First-principles data

Task: estimate the HSE06-D3(BJ)//r2SCAN+rVV10 result for the reaction O-H* + O-Al(NMe2)2* → (O)2Al(NMe2)* + HNMe2 (later ligand exchange; following O-H* + Al(NMe2)3 → O-Al(NMe2)2* + HNMe2; the grafted Al is bonded to one O and one OH of the surface) on hydroxylated α-Al₂O₃(0001) slab carrying 15.3 bridging OH groups per square nanometre (1.37 nm² supercell) (remark: r2SCAN+rVV10 missed its lab check on barriers; the path ends above the lowest product, and the step's own rise may be far lower).
Answer: overall barrier height including desorption, max(Ej − Ei) over all states i and later states j 0.74 eV

Task: estimate the LAK on r2SCAN geometries result for a Ga atom (bonded to 5 O; 3.66 Å from the defect) at an O vacancy holding two H (charge +2; as one H on metal and a hydroxyl; the missing O was bonded to 3 Ga; nearest metals Ga at 1.8 Å, Ga at 2.0 Å, Ga at 2.2 Å, Ga at 3.1 Å and Zn at 3.6 Å) in amorphous gallium zinc oxide with an atomic Ga:Zn ratio of 5:1 (remark: such values missed their lab check; a learned potential made the glass).
Answer: ⁷¹Ga quadrupolar coupling constant C_Q -18.6 MHz

Task: estimate the ωB97M-V/SMD//B3LYP-D4 result for the aqueous cleavage of the Si-Si bond of SiH2(NH2)-SiH3 (a cluster model of silicon-rich nitride) by water (+3 explicit H2O, pure H2O, associative) (remark: this method missed its lab check).
Answer: relative electronic energy of the pre-reactive complex (separated reactants set to zero) -28.4 kJ mol⁻¹, Eel(TS1) − Eel(separated reactants) for Si–O bond formation with 4 H transfers 29.5 kJ mol⁻¹, electronic energy of intermediate 1 (adduct) referenced to the infinitely separated reactants -61.4 kJ mol⁻¹, electronic energy of TS2 (Si–Si bond cleavage) relative to separated reactants 15.0 kJ mol⁻¹, electronic energy ΔE of intermediate 2 (after bond scission, with a new group bound to the centre) referenced to the free reactants 7.9 kJ mol⁻¹ and relative electronic energy of TS3 (H transfer, separated reactants set to zero) 15.0 kJ mol⁻¹

Task: estimate the r²SCAN result for an O atom (bonded to 2 In and 1 Ga; 3.98 Å from the defect) at interstitial H (charge +1; as a hydroxyl; nearest metals Zn at 2.4 Å, In at 2.5 Å, Zn at 2.5 Å, Ga at 2.6 Å and Zn at 2.7 Å) in amorphous In-Ga-Zn oxide (In:Ga:Zn = 3:2:1) (remark: such values missed their lab check; a learned potential made the glass).
Answer: ¹⁷O NMR quadrupolar coupling parameter C_Q 5.66 MHz and asymmetry parameter of the nuclear quadrupole interaction 0.06

Task: estimate the r2SCAN molecular dynamics result for one impact of a neutral 5 eV H atom on bare W(110) (incident along the normal, on a line that passes 0.87 Å from W at the top and 0.84 Å from W 2.1 Å below the top, slab at 0 K) (remark: one trajectory, not a mean; leaves out the loss to the electrons, which may be larger).
Answer: largest depth attained by H along the inward normal from the uppermost host atom (negative above it) -0.40 Å, projectile–W distance of closest approach 1.23 Å and largest kinetic energy acquired by a recoiling W atom of the target 0.05 eV

Q: What does DD-PBE0 on HSE06 geometries give for Cu at a substitutional site (Cu_Ge) in Ge (germanium) (at the measured lattice, charge -1, spin 1, about C3v symmetry, nucleus: Cu with 4 Ge at 2.31 to 2.35 Å, part of the defect and with the most spin) (remark: transition-metal guests' couplings missed their lab check; the ground state is unsure; probably depends on the cell's size; sensitive to the k-mesh; rough, as it's sensitive to the k-mesh; the orbital term is left out, and may be large)?
A: The ⁶³Cu anisotropic hyperfine constant b (A∥ = a + 2b) is -21.1 MHz.

Q: What does DD-r2SCAN give for S on O's site next to interstitial H in monoclinic HfO2 (P21/c) (on the O site with 3 Hf neighbours at a mean 2.08 Å, net spin 1 μB at charge 0 and 0 μB at charge -1) (remark: one charge is never the lowest (negative U); the host also self-traps holes; from an extrapolated curve; such barriers missed their lab check, and real ones can be far lower)?
A: The classical barrier for hole capture at charge state -1 (configuration-coordinate diagram) is 0.68 eV.

Task: estimate the r2SCAN with HSE06 band edges result for La on Zn's site in zinc-blende ZnS (F-43m) (in the growth that favours it most, with chemical potentials relative to the elements of -3.33 eV for La and -0.01 eV for Zn) (remark: not converged with the cell's size; not checked against measurements).
Answer: formation energy in the +1 charge state with the Fermi level at the valence band maximum 0.12 eV, formation energy in the -1 charge state with the Fermi level at the valence band maximum 7.04 eV and defect formation energy E^f for a mid-gap Fermi level 1.81 eV

Q: What does rev-vdW-DF2 give for the Si-terminated hexagonal MoSi₂(101̄1) surface with one Si atom 4.5 Å below it replaced by Ir (remark: this method missed its lab check on pure metals)?
A: The substitution energy E_sub (Ir on the Si site, elemental solid reference states) is 1.76 eV.

Q: What does PBEsol + non-self-consistent spin-orbit coupling on rescaled r2SCAN geometries give for a substrate-free layer, 1.34 nm thick, parallel to the (0001) plane of Re (rhenium) (#194) (6 atomic layers thick, [11̄00] transport direction, T = 300 K) (remark: not checked against measurements)?
A: The ballistic conductance per unit width G/W is 19.0 G₀/nm, the ballistic conductance per unit area is 1.10 ×10¹⁵ S/m², the specific ballistic conductance (G/A) divided by its bulk value is 1.13 and the conductivity relative to bulk at the same constant relaxation time is 1.16.

Q: What does rev-vdW-DF2 give for the band of the Si-O stretch of O bonded to Hf and Si (mixed with the symmetric Hf-O stretch of O bonded to Hf and Si; motion of the slab's own bonds; the higher in wavenumber of 2 such; one mode per cell) at the reacting site after the step (O)2HfCl2* + H2O → (O)2HfCl(OH)* + HCl (earlier: HfCl4 binds at O-H and loses Cl as HCl, then the grafted group loses Cl as HCl to another O-H) on a-SiO₂ (4.1 OH/nm²) (cell area 1.5 nm²) (remark: such values missed their lab check in r2SCAN+rVV10; one small patch, and a learned potential made the glass; the product may have lower forms)?
A: The band position (harmonic approximation) is 1092 cm^-1.

Q: What does BEEF-vdW on rev-vdW-DF2 geometries give for an ordered monolayer of the aminosilane C14H16F17NSi (O-H* + R-SiMe2(NMe2) → O-SiMe2R* + HNMe2, R = 1H,1H,2H,2H-perfluorodecyl) on hydroxylated wurtzite ZnO(0001), with 5.6 bridging OH per nm² (2.77 molecules per nm², 1 per cell) (remark: this kind of calculation missed its lab check; the polar slab has an unscreened field; such changes were mostly too negative)?
A: The work function change upon coating (vacuum level shift, no band bending) is 1.86 eV.

Task: estimate the transition-state theory on PBEsol with r2SCAN+rVV10's prefactor result for one Ti atom adsorbed on the Cu(110) slab with an applied equibiaxial tensile strain of 1.5% (remark: not checked against measurements; the adatom is metastable, as it's lower once it enters or rearranges the surface).
Answer: site-to-site jump frequency per path along the second-easiest direction at 25 °C 1.3e-15 s⁻¹, site-to-site jump frequency per path along the second-easiest direction at 100 °C 4.4e-10 s⁻¹, site-to-site jump frequency per path along the second-easiest direction at 250 °C 0.00086 s⁻¹ and site-to-site jump frequency per path along the second-easiest direction at 400 °C 2.7 s⁻¹

Q: What does r2SCAN + T-matrix and Boltzmann transport give for La on Ga's site in wurtzite GaN (P63mc) (charge +1, 1 unpaired electron, no free-carrier scattering, averaged over directions) (remark: this method missed its lab check on dopants that give free carriers; the defect's scattering is probably a little low; leaves out scattering by the defect's spin or reorientation; rough, as its electronic state depends on the k-points; sensitive to a small gap between the defect's levels)?
A: The critical defect concentration for a 10% drop in κL at room temperature is 1.4e+18 per cm³ and the critical defect concentration for a 50% drop in κL at room temperature is 2.9e+19 per cm³.

Q: What does harmonic transition-state theory on r2SCAN+rVV10//rev-vdW-DF2 give for Co(CH₂CCH₂)(CO)* → Co(CO)* + CH₂CCH₂* on Co(0001) (remark: the same calculation in rev-vdW-DF2 missed its lab check on barriers; the saddle has no imaginary mode on a rigid slab; its magnetic state may differ from rev-vdW-DF2's)?
A: The log10 k_fwd (s⁻¹) at 200 °C is 7.0, the log10 k_fwd (s⁻¹) at 300 °C is 8.3 and the log10 k_fwd (s⁻¹) at 400 °C is 9.2.

Task: estimate the RPBE on r2SCAN geometries result for Os diffusing by the vacancy mechanism in CoSi₂ (cobalt disilicide) (#225) (occupying the Co lattice site, associated with a missing Co atom) (remark: not checked against measurements; the host rearranges differently round the pair and the lone vacancy).
Answer: binding energy of the solute–vacancy pair (positive values mean binding) 0.17 eV

Q: What does rev-vdW-DF2 on r2SCAN+rVV10 geometries give for the reaction Si-O + HF → Si-F + H-O of one molecule with one Si-O bond in vitreous Na₂Si₂O₅ (at one 1.58 Å bond picked for a low product, with the attacked Si bonded to 4 O, and the leaving O to 1 Si and 3 Na at angles of 98°, 104° and 114° to the bond) (remark: the same calculation in r2SCAN+rVV10 missed its lab check on reaction energies; a learned potential made the glass; other bonds change too; the search is unsure in glasses with a metal; the molecule splits at another bond first; the attacked bond doesn't fully break)?
A: The ΔEr with respect to the isolated gas molecule and the empty glass host (exothermic if < 0) is -1.30 eV.

Q: What does harmonic transition-state theory on rev-vdW-DF2 give for Rh(PF₃)* → Rh* + PF₃* on the Rh(100) surface (remark: this method missed its lab check on barriers; the saddle is mainly another motion than the bond's breaking)?
A: The log10 of the reverse rate constant in s⁻¹ at 300 °C, per site at unit coverages is 10.9.

Q: What does r2SCAN+rVV10 give for a surface Ta atom (bonded to 6 O; 3.8 Å below the adsorbate-free surface's top heavy atom) beside intact adsorbed pyridine on OH-terminated amorphous Ta₂O₅ (4.7 OH nm⁻²) (surface concentration Γ = 0.79 nm⁻²) (remark: one small patch, and a learned potential made the glass; the surface is metastable, as it has a lower form)?
A: The shortest Ta–O bond length is 1.87 Å and the maximum Ta–O bond length is 2.30 Å.

Q: What does PBEsol ΔSCF on r2SCAN geometries give for an Y–H defect pair (Y_Ca–Hᵢ) in fluorite calcium fluoride (charge 0, atom: Y with 1 H at 2.21 Å and 8 F at 2.28 to 2.40 Å, part of the defect) (remark: such values missed their lab check, which had only other elements; less sure, as charge may have moved towards the hole)?
A: The ΔEB(Y 3d) relative to Y_Ca (q = +1) is -1.25 eV.

Q: What does PBEsol on HSE06 geometries give for Mo on the Sn site (Mo_Sn) in rutile stannic oxide (#136) (charge +1, spin 1/2, about D2h symmetry, nucleus: Mo with 6 O at 1.94 to 1.99 Å, part of the defect and with the most spin) (remark: not checked against measurements; the sign means little, as η is near 1)?
A: The molybdenum-95 NQCC is -3.21 MHz.

Q: What does r2SCAN with half a core hole give for an O atom (neighbours Ga at 1.85 Å (which has 4 O), In at 2.15 Å (5 O), In at 2.22 Å (6 O), In at 2.23 Å (5 O); 1.47 Å from the defect) at an O vacancy (charge +2; the missing O was bonded to 3 In and 1 Ga; nearest metals In at 2.0 Å, In at 2.1 Å, Ga at 2.3 Å, In at 2.5 Å and Ga at 3.3 Å) in amorphous indium gallium oxide with an atomic In:Ga ratio of 1:1 (1 eV broadening applied, energy calibrant: measured ZnO peak) (remark: not checked against measurements; a learned potential made the glass)?
A: The O K-edge absorption intensity at the top of peak 1 of 3 (as a cross section) is 1.16 Mb, the cross section at the 2nd of 3 maxima in the O K-edge NEXAFS is 1.02 Mb and the σ_peak (O K-edge XAS, peak 3 of 3) is 0.66 Mb.

Task: estimate the rev-vdW-DF2//r2SCAN+rVV10 result for the etch step (*Ge)2(*SiH)Ge• + CF4(g) → (*Ge)2(*SiH)GeF + CF3(g) (the dangling bond taking F from CF4) on Si0.5Ge0.5(100)-(2×1), with one H on each dimer atom (1.22 nm² cell) (remark: r2SCAN+rVV10 missed its lab check on barriers; one random arrangement of the alloy; semilocal DFT tends to lower or remove radicals' barriers).
Answer: forward barrier from the adsorbed state 1.28 eV, energy of the transition state with respect to the infinitely separated reactants 1.12 eV, transition-state energy relative to the adsorbed products 0.61 eV and maximum energy increase from any state to any later state along the reaction path, counting desorption 1.28 eV

Q: What does r²SCAN give for S on the F site (S_F) in α-aluminium fluoride?
A: The sulfur Bader net charge at a total defect charge of +3 is 1.31 e.